Simulation summary

[r²SCAN shifted to the HSE06 gap] GdTaO4 (space group Cmc21): RI (long-wavelength limit) = 2.08, high-frequency relative permittivity = 4.32, n at 589 nm = 2.12, zero-frequency electronic birefringence Δn(0) = 0.030, Δn(589 nm) = 0.035, Abbe value = 35